{"formula": "HfO2", "sg": "Pca21, No. 29", "case": "N dopant on an O site adjacent to a F dopant on an O site, ground-state configuration in each charge state", "xc": "HSE06", "remark": "not checked against measurements", "change in formation energy at a hydrostatic volume change of -1.5% (charge -2, Fermi level at the valence band top) [meV]": 165, "change in formation energy at a hydrostatic volume change of +1.5% (charge -2, Fermi level at the valence band top) [meV]": -163, "change in formation energy at -2% biaxial strain in the (001) plane (charge -2, Fermi level at the valence band top) [meV]": -5, "change in formation energy at +2% biaxial strain in the (001) plane (charge -2, Fermi level at the valence band top) [meV]": -136, "change in formation energy at -1% strain under uniaxial stress along [100] (charge -2, Fermi level at the valence band top) [meV]": -15, "change in formation energy at +1% strain under uniaxial stress along [100] (charge -2, Fermi level at the valence band top) [meV]": 4}